First-principles data

Ge2Bi2Te5 (#8), uniaxial strain ∥ [010]: -3%, transverse dimensions constant; SevenNet-l3i5 (machine-learned potential); energy relative to the unstrained cell 10.17 meV/atom; uniaxial stress, positive in tension -3.380 GPa
SnBi2Te4 (#119), -1% axial strain in the [001] direction; MACE-MPA-0 (machine-learned potential); energy relative to the unstrained cell 0.834 meV/atom; uniaxial stress, positive in tension -0.763 GPa
In5PAs4 (#82), -2% axial strain in the [100] direction; LDA; energy relative to the unstrained cell 1.917 meV/atom; uniaxial stress, positive in tension -1.112 GPa
K5AgS3 (P-62m), -3% biaxial strain in the (0001) plane; MACE-MPA-0 (machine-learned potential); energy relative to the unstrained cell 12.24 meV/atom; mean in-plane stress, positive in tension -2.143 GPa
HfTiZr2O8 (#121), (110) in-plane biaxial strain of -0.75%; PBE; energy relative to the unstrained cell 0.629 meV/atom; mean in-plane stress, positive in tension -1.042 GPa
PbSb2O6-type strontium metaantimonate, +3% biaxial (0001) strain at constant perpendicular cell length; PBE; energy relative to the unstrained cell 23.76 meV/atom; mean in-plane stress, positive in tension 8.201 GPa
SrMg2Bi2 (P-3m1), +2.4% uniaxial strain along [11-20]; LAK; energy relative to the unstrained cell 3.143 meV/atom; uniaxial stress, positive in tension 1.285 GPa
Ru3AuAlB7 (#6), +2% biaxial (001) strain at constant perpendicular cell length; PBEsol (remark: doubtful); energy relative to the unstrained cell 13.69 meV/atom